| Crystal | Case | Functional | Remark | Segregation energy from its most stable site in bulk Ir (negative if bound) (most stable site) [eV] |
|---|---|---|---|---|
| Si at the Σ9 (114)[1-10] symmetric tilt boundary in face-centred cubic Ir | solute coverage of 0.8 nm⁻² | r2SCAN | this method missed its lab check; a lower structure may exist | -0.89 |